Calculated properties

Tin on a lattice site complexed with carbon at an interstitial site in Si (charge -1, spin 1/2, about Cs symmetry, nucleus: Si with 1 C at 1.79 Å, 2 Si at 2.31 Å and 1 Sn at 2.62 Å, 2.67 Å from the atom with the most spin) was studied in DD-PBE0 on HSE06 geometries (remark: probably depends on the cell's size), where its Voronoi spin population of the atom equals 0.029 electrons.
Within r²SCAN+rVV10, wurtzite Al0.67Sc0.33N with Y on 16.7% of the cation sites ((0001) film at 0% biaxial strain, one quasi-random Al24Sc16Y8N48 cell) is found to have a mean Born effective charge of aluminum at right angles to the c axis of 2.69 e, a Z*_33(Al), mean, with axis 3 along c of 2.72 e, a mean Born effective charge of scandium at right angles to the c axis of 3.02 e, a Z*_33(Sc), mean, with axis 3 along c of 3.31 e, a mean Born effective charge of yttrium at right angles to the c axis of 3.22 e and a Z*_33(Y), mean, with axis 3 along c of 3.41 e.
tetragonal (P42/nmc) ZrO2:Mn with Mn at a cation-site fraction of 6.25% and compensating V_O at an O-site fraction of 3.12% (relaxed lattice parameters and positions (zero stress), one Zr30Mn2O62 SQS, no configurational averaging) was studied in r²SCAN+rVV10, where its mass density ρ equals 5.959 g/cc and its effective polar-mode frequency equals 226 cm^-1.
Within PBEsol ΔSCF on r²SCAN+rVV10 geometries, a surface Ir atom (bonded to 9 Ir, and to Cl of the adsorbate; level with the adsorbate-free surface's top heavy atom; one of 2 alike) beside intact adsorbed BCl3 on clean Ir(111) surface (surface coverage 0.98 nm⁻²) (remark: its lab check passed, but had no case like this; at best metastable, as a reacted form is lower) is found to have an Ir 4f7/2 BE (vs. E_F, one-point calibration to experiment) of 60.60 eV and an Ir 4f7/2 CLS relative to the substrate component of -0.20 eV.
Al(C2H5)Cp adsorbed on Al-terminated Al3Ta(110) was studied in r²SCAN+rVV10//rev-vdW-DF2 (remark: the same calculation in rev-vdW-DF2 missed its lab check), where its formation energy referenced to solid Al and gas-phase CH4 and H2 equals 7.00 eV.
the surface dissociation step (CH3)2NNH2* + * → CH3N(CH3)NH* + H* on N/Ti-terminated TiN(100) was studied in rev-vdW-DF2 (remark: this method missed its lab check), where its E_a from the adsorbed reactant equals 0.70 eV and its apparent activation energy relative to the gas-phase reactant equals -0.45 eV.
A C atom (in C13H17HfO; bonded to 3 H and O) of reacted Hf(MeCp)2Me(OMe) (split into C13H17HfO (on Ru) and CH3 (on Ru)) on bare Ru(0001) (coverage 0.63 per nm²) was studied in r²SCAN ΔSCF on r²SCAN+rVV10 geometries (remark: not checked against measurements; other products may be lower), where its core-level C 1s binding-energy shift (relative to C bonded to 3 H and O in gaseous Hf(MeCp)2Me(OMe), after adding the adsorbate-free surface's work function) equals -0.47 eV, its initial-state part of the C 1s shift (relative to C bonded to 3 H and O in gaseous Hf(MeCp)2Me(OMe), after adding the adsorbate-free surface's work function) equals 1.77 eV and its final-state (screening) part of the C 1s shift (relative to C bonded to 3 H and O in gaseous Hf(MeCp)2Me(OMe), after adding the adsorbate-free surface's work function) equals -2.24 eV.
Within HSE06 ΔSCF on r²SCAN geometries, nitrogen on a lattice site complexed with nitrogen on a lattice site in cubic diamond (C) (charge 0, atom: C with 4 C at 1.52 to 1.55 Å, 2.3 Å from the defect) (remark: such values missed their lab check) is found to have a C 1s core-level shift (CLS) referenced to the ideal bulk crystal of -0.22 eV.